Computed values

| formula | case | theory | remark | decadic logarithm of the reactive sticking coefficient at 300 °C in the absence of blocking by the layer |
|---|---|---|---|---|
| reaction CH3CH(CH3)OH* → CH3CH(CH2)OH* + H* on Ru(0001) precovered with 1.3 DMPD per nm² | 1.59 nm² cell, dmpd: 2,4-dimethylpentadienyl | harmonic transition-state theory on RPBE//rev-vdW-DF2 | any barrier to entering the layer is left out; may be too fast, as any rise to the separated fragments isn't counted | -14.6 |
| elementary step (CH3)3CNH2* → CH3C(CH2)(CH3)NH2* + H* on C6H6-covered Mo(110) with 1.7 preadsorbed C6H6 per nm² | 1.75 nm² of surface per periodic cell | harmonic transition-state theory on r2SCAN+rVV10//rev-vdW-DF2 | the same calculation in rev-vdW-DF2 missed its lab check on clean surfaces' barriers; any barrier to entering the layer is left out; may be too fast, as any rise to the separated fragments isn't counted | 0.0 |